DFT results

compound  symmetry  system  functional  remark  result  experiment
ordered Ba0.5Ca0.5SnO3  Pm  -  LDA  doubtful  hole effective mass (harmonic mean over directions) 1.091 m₀  -
TiBiAl2O6  R3  same cell size and shape as TiBiFe2O6  PBEsol  -  theoretical bandgap 0.00 eV  -
TaW2Mo  C2/m  C2/m order with 44% unlike pairs  PBEsol  -  density of states N(E) averaged over approximately E_F ± 0.4 eV 0.438 states/eV per atom  -
Cd4Mg3ZnTe8  I-4m2  at 0.5 GPa  PBEsol  -  CBM effective mass 0.10 m₀  -
BaNiS2  P4/nmm  -1% strain applied along the [110] axis  PET-MAD-S 1.6 (machine-learned potential)  -  strain energy per atom 0.989 meV per atom; uniaxial stress σ (positive in tension) -1.483 GPa  -
PdNiAs  P-62m  +1.2% strain applied along the [11-20] axis  PBE  -  average lateral strain -0.469 %  -
8H-ZnS  P63mc  -  r2SCAN  -  CBM effective mass 0.20 m₀  ZnS (phase not stated): electron mass 0.28 m_e (300 K)
CoZnO2  P3m1  ferromagnetic  PBE  -  average volume per atom 12.3 Å^3/atom  -
MgAgP  Pnma  (001) plane strained biaxially by -1.5%  CHGNet 0.3.0+D3(BJ) (machine-learned potential)  -  strain energy per atom 2.278 meV per atom; average in-plane normal stress (+ tensile, − compressive) -1.503 GPa  -
Sb2Se3  Pnma  +1.5% uniaxial strain along [010]  PBE+D3(BJ)  -  longest Sb bond length in the first coordination shell 3.117 Å; average lateral strain -0.508 %  -
WS3  Pm-3m  -  PET-OMat-S (machine-learned potential)  doubtful: it includes the strain energy of another functional's geometry  ΔH_f 0.00 eV atom⁻¹  -
W2MoO9  P-3m1  +3.6% biaxial strain in (0001), no Poisson relaxation  MACE-MPA-0 (machine-learned potential)  -  strain energy per atom 47.95 meV per atom; average in-plane normal stress (+ tensile, − compressive) 13.84 GPa  -
W2Mo2SeTe7  Pm  -  LDA  -  density of states N(E) averaged over approximately E_F ± 0.4 eV 0.310 states/eV per atom  -
Ge3SiC  R3m  -  GFN1-xTB (tight binding)  without LO-TO splitting  top zone-centre optical mode 537 1/cm  -
TlFeW2O8  P2/c  -  r2SCAN  -  largest single-site spin moment (m_max) 4.130 μ_B  -
ScInY2O6  R3  -  PBE  doubtful  hole effective mass (harmonic mean over directions) 2.992 m₀  -